Calculated properties

rhombohedral B6As(0001) on top of hexagonal GaS(0001); r²SCAN+rVV10; ideal work of separation: 1.05 J/m²; shortest film–substrate distance: 1.83 angstrom; dipole-induced potential shift at the interface: -0.84 eV
cubic LuPd(110) on top of rhombohedral RbErO2(0001); r²SCAN+rVV10 (remark: this method failed a lab check: work of separation); ideal work of separation: 0.28 J/m²